Computed values

trigonal YRh<sub>3</sub>Ga<sub>2</sub> (space group P-3m1) was studied in DFT-r2SCAN, where its bulk modulus equals 138 GPa.
Within DFT-PBE, hexagonal CePtIn (space group P-62m) is found to have a bulk modulus of 95 GPa.
Within DFT-r2SCAN, orthorhombic TiMoB<sub>3</sub> (space group Cmcm) is found to have a bulk modulus of 291 GPa.
Within DFT-r2SCAN, orthorhombic La<sub>2</sub>Al<sub>2</sub>Si (space group Cmcm) is found to have a bulk modulus of 67 GPa.
cubic Li<sub>3</sub>TaSe<sub>4</sub> (space group P-43m) was studied in DFT-PBE, where its bulk modulus equals 10 GPa.
UO3 (space group Pm-3m) was studied in DFT-r2SCAN, where its bulk modulus equals 162 GPa.
Within DFT-PBE, cubic TiTaNb<sub>2</sub> (space group Fm-3m) is found to have a bulk modulus of 159 GPa.
Within DFT-r2SCAN, tetragonal FeBeB (space group P4/nmm) is found to have a bulk modulus of 219 GPa.
cubic YNiSb (space group F-43m) was studied in DFT-PBE, where its bulk modulus equals 91 GPa.
Within DFT-r2SCAN, tetragonal HfPdGa<sub>5</sub> (space group P4/mmm) is found to have a bulk modulus of 108 GPa.
Within DFT-r2SCAN, hexagonal Be<sub>3</sub>MoN<sub>3</sub> (space group P6<sub>3</sub>/mmc) is found to have a bulk modulus of 263 GPa.
orthorhombic Y<sub>2</sub>AlSi<sub>2</sub> (space group Immm) was studied in DFT-r2SCAN, where its bulk modulus equals 92 GPa.
tetragonal YPd<sub>2</sub>Si<sub>2</sub> (space group I4/mmm) was studied in DFT-r2SCAN, where its bulk modulus equals 142 GPa.
Cr3B2 (space group P4/mbm) was studied in DFT-PBE, where its bulk modulus equals 300 GPa.
ScTiBeSi2 (space group Cmcm) was studied in DFT-r2SCAN, where its bulk modulus equals 123 GPa.
Within r2SCAN+rVV10, monoclinic CdVO<sub>3</sub>Cl (space group C2/m) is found to have a bulk modulus of 85 GPa.